Calculated properties

compound; symmetry; system; method; V_RPBE [Å3/atom]; formation energy computed using the RPBE functional [eV/atom]; maximum local magnetic moment (RPBE) [μB]
tetragonal Cs3F5Mn; P4/mmm; compare: mixture; RPBE; 24.61; -2.527; 4.18
TcAl2; I4/mmm; compare: structure; RPBE; 14.81; -0.381; 0.35